With PBEsol ΔSCF on r2SCAN geometries, we obtain for a Li–Al defect pair (LiGa–AlGa) in wurtzite gallium(III) nitride (charge -2, atom: Li with 4 N at 2.03 to 2.05 Å, part of the defect) (remark: such values missed their lab check, which had only other elements) a core-level Li 1s binding-energy shift (relative to Li on Ga's site at charge -2) of 0.08 eV. Calculations on Sn on Hf's site next to interstitial Li in monoclinic HfO2 (space group P21/c) (charge -1, atom: Li with 4 O at 1.83 to 1.98 Å, 4 Hf at 2.49 to 2.84 Å and 1 Sn at 2.65 Å, part of the defect) with r2SCAN ΔSCF (remark: such values missed their lab check, which had only other elements) yield a core-level Li 1s binding-energy shift (relative to Li on Hf's site at charge -3) of 0.45 eV, an initial-state part of the Li 1s shift (relative to Li on Hf's site at charge -3) of 1.33 eV and a final-state (screening) part of the Li 1s shift (relative to Li on Hf's site at charge -3) of -0.88 eV.